intermetallic MgLaPt4Al2 [R-3m, No. 166] | PET-OMAD-S (machine-learned potential) | Hill-averaged shear modulus GH: 37.93 GPa | E_Hill: 103.3 GPa | elastic constant C11: 205.8 GPa | elastic constant C12: 121.8 GPa | elastic constant C13: 81.73 GPa | elastic constant C33: 160.0 GPa
kotulskite (PdTe) [P63/mmc], (11-20) surface, 6.2 Å film | vdW-DF3-opt1 | surface formation energy: 0.71 J/m²
MgZnGeSiAs4 [I-4] | DFT (r2SCAN) | Debye temperature derived from elastic moduli: 336.1 K
CsNa2CuO2 [I4/mmm], neutral Cu vacancy, 30-atom cell, from the pure elements | r2SCAN+D4 | ΔEf: 1.40 eV
zinc-blende BeO (110) surface, 10.8 Å slab | hybrid DFT (HSE06) | E_vac − E_CBM: 0.99 eV; vs expt.: BeO (P63mc): electron affinity = 1.5 eV
Li2AgBiCl6 [R3], Ti substituting for Bi, 1 in 4 | DFT (r2SCAN) | lattice parameter a: 6.608 Å | length of lattice vector c: 18.00 Å | average distance from the dopant site to its 6 nearest neighbors: 2.446 Å | atomic volume change ΔΩ/Ω0: -2.239 %
Ge9C [R3m, No. 160], substitutional Si on the Ge site (site 8 of 9), 1 in every 36 substituted | DFT (r2SCAN) | DOS near EF (about ±0.4 eV): 0.069 states/eV per atom
ZrTiN2 [I41/amd], neutral Zr-on-Ti antisite, 32-atom cell, from the pure elements | PET-OMAD-S (machine-learned potential) | ΔEf: -0.07 eV
strontium tantalum fluoride SrTaF7 [P2_1/m, No. 11], (010) facet, 3.6 Å slab | hybrid DFT (HSE06) | surface formation energy: 0.30 J/m²
lithium yttrium fluoride LiYF4 [I4_1/a, No. 88], (001) facet, 10.7 Å slab | DFT (r2SCAN) | E_vac − E_CBM: 1.33 eV
strontium cerium nitride SrCeN2 [R-3m, No. 166] | DFT-PBEsol | calculated direct gap Eg,dir: 1.016 eV
TiCo6Sn6 [P6/mmm], (10-11) surface, 4.0 Å film | PBEsol+DMFT | largest long-lived d-shell local moment in the paramagnetic state: 0.848 Bohr magnetons | largest unscreened (instantaneous) d-shell local moment: 1.762 Bohr magnetons
BaRh2F12 [P-1] | rVV10 | largest on-site spin moment: 0.988 Bohr magnetons
CsHSe [R3m, No. 160], neutral vacancy on the H sublattice, 36-site supercell, all Δμ = 0 relative to the elemental phases | SCAN+rVV10 (remark: doubtful: it includes the strain energy of another functional's geometry) | ΔEf: 1.22 eV
ordered Mg0.5Zn0.5Se [Pmn2_1, No. 31] | hybrid DFT (HSE06) (remark: doubtful) | orientationally averaged effective hole mass (harmonic average): 0.404 m0
HfTi2N2 [Immm], (100) surface, 6.2 Å film | DFT (r2SCAN) | DOS near EF (about ±0.2 eV): 0.639 states/eV per atom
NaCd2InS4 [I-42m], (100) surface, 12.1 Å film | hybrid DFT (HSE06) | E_vac − E_CBM: 4.23 eV
ordered W0.875Mo0.125N [P2, No. 3], neutral vacancy on the N sublattice (site 3 of 3), 32-atom supercell | r2SCAN+SOC | DOS near EF (about ±0.4 eV): 0.448 states/eV per atom
Cd5ZnS4Te2 [P3m1, No. 156], neutral vacancy on the Cd sublattice (site 4 of 5), 36-site supercell, all Δμ = 0 relative to the elemental phases | rev-vdW-DF2 (remark: doubtful: it includes the strain energy of another functional's geometry) | ΔEf: 0.78 eV
intermetallic NiAu2 (110) surface [I4/mmm, No. 139], 4.0 Å slab | EAM (force field) | surface formation energy: 1.21 J/m²
LaRhPdSbAs (100) surface [P4/nmm, No. 129], 17.9 Å slab | hybrid DFT (HSE06) | vacuum work function: 4.21 eV
GaBAsSb [Pmm2], neutral Sb-on-Ga antisite, 32-atom cell, from the pure elements | DFT-PBEsol | ΔEf: 2.33 eV
Mg2Ir2Si [P4/mbm], neutral Si vacancy, 40-atom cell | revTPSS | DOS near EF (about ±0.4 eV): 0.318 states/eV per atom
Sc2Pd3Sn2 [R3m], (11-20) surface, 9.1 Å film | r2SCAN+SOC (remark: doubtful: it includes the strain energy of another functional's geometry) | surface formation energy: 1.28 J/m²